{"compound": "Ti-Ag-Al compound TiAgAl₂", "space_group": "P4/mmm", "system": "neutral Ti-site vacancy (V_Ti), 32-atom simulation cell, with respect to the elemental phases", "method": "DFT (r2SCAN)", "E_f [eV]": 2.0}
{"compound": "strontium cobalt ruthenium germanide (SrCoRuGe₂)", "space_group": "I4̄m2", "system": "neutral Co-site vacancy (V_Co), 25-atom simulation cell, with respect to the elemental phases", "method": "MACE-MPA-0 (machine-learned potential)", "E_f [eV]": 1.0}